Calculated properties

| crystal | system | method | remark | result |
|---|---|---|---|---|
| amorphous Si₃N₄ surface with 4.3 NH₂ nm⁻² and 4.3 NH nm⁻² | reaction CH3O3S* + H2O → MeSO3H + OH* at a full inhibitor layer of methanesulfonic acid (bound by MeSO3H + NH2* → CH3SO3* + NH3; 3.4 per nm²), surface cell area 1.16 nm² | ωB97M-V//r2SCAN+rVV10 | r2SCAN+rVV10 missed its lab check on layers' densities and losses; its edge-sharing tetrahedra may be unusually reactive; one patch of a glass that a learned potential made; the slab has a lower form | E_a from the adsorbed state 1.70 eV; TS energy relative to separated reactants 1.10 eV; ΔE, separated reactants → adsorbed products -0.48 eV; ΔE_rxn (separated reactants → separated products) 0.86 eV; reaction energy between isolated reactants and isolated products, surface annealed 0.71 eV; E_des of the gaseous product 1.34 eV |
| glassy InGaZnO₄ | O atom (bonded to 1 Ga and 3 Zn at 1.89 to 2.00 Å), quenched sample no. 6, free of defects | r²SCAN | such values missed their lab check; a learned potential made the glass; the sign means little, as η is near 1 | ¹⁷O QCC (C_Q) 1.91 MHz; η (EFG) 0.95 |
| amorphous oxide with a metal composition of In:Ga:Zn = 2:2:1 | O atom (bonded to 2 In and 2 Ga at 1.92 to 2.28 Å), quenched sample no. 4, free of defects | LAK on r2SCAN geometries | such values missed their lab check; a learned potential made the glass; the sign means little, as η is near 1 | ¹⁷O QCC (C_Q) 2.33 MHz |
| aqueous [Sn(C2H6O7P2)(H2O)3] | roughly square pyramidal, singlet, ligand bound by 2 phosphoryl O, protonated at alcohol O and phosphoryl O ×2; ligand, in any protonation state: 1-hydroxyethane-1,1-diphosphonate | B3LYP-D4/C-PCM with no outer waters | - | O-H bond distance (most positive H) 0.974 Å; zero-point energy 472.2 kJ/mol; coordination number of Sn 5 |
| bare NiAl(110) surface | F atom (bonded to Mo; F-Mo 1.87 Å) of intact adsorbed MoF6, θ = 1.08 nm⁻² | r2SCAN ΔSCF on r2SCAN+rVV10 geometries | its lab check passed, but had no case like this; partly dissociated, with a bond stretched by over 18% | F 1s core-level binding energy relative to E_F (calibrated against one experimental peak) 683.09 eV |
| Ti in place of one Si atom 0.5 Å below the Si/Ti-terminated C54-TiSi2(131) surface | lattice parameters a < b < c | RPBE on rescaled rev-vdW-DF2 geometries | the same calculation in rev-vdW-DF2 missed its lab check on pure metals | energy to replace one silicon atom with titanium using the elemental solids as reservoirs -0.10 eV; energy of segregation from the corresponding site 4.6 Å deep to this site (negative if favorable) -0.94 eV |
| clean Si(100)-p(2×2) surface with asymmetric dimers | S atom (bonded to H and C, and to Si of the surface) of intact adsorbed MeSH, θ = 0.85 nm⁻² | PBEsol ΔSCF on r2SCAN+rVV10 geometries | its lab check passed, but had no case like this; at best metastable, as a reacted form is lower | S 2p3/2 binding energy (referenced to the vacuum level of the adsorbate-free surface, calibrated to one measured line) 169.27 eV |
| CH₃C(CH)(CH₃)NH₂(ads) → CH₃C(C)(CH₃)NH₂(ads) + H(ads) on the Co(0001) surface | - | r2SCAN+rVV10//rev-vdW-DF2 | not checked against measurements | reaction energy relative to isolated adsorbed species, without coadsorbate interactions -0.13 eV |